Calculated properties

We ran r2SCAN+rVV10 shifted to the HSE06 gap on LaTeCl (P4/nmm) and found that its n(0) is 2.73, its ion-clamped dielectric constant is 7.44, its index of refraction at 589 nm is 3.05, its zero-frequency electronic birefringence Δn(0) is 0.167, its refractive-index anisotropy at 589 nm is 0.283 and its photon energy at which the direct absorption coefficient reaches 1 μm⁻¹ is 1.78 eV.
We ran r2SCAN+U+rVV10 on potassium cobalt chloride (K$_{3}$CoCl$_{5}$) (I4/mcm) and found that its calculated direct band gap is 3.48 eV.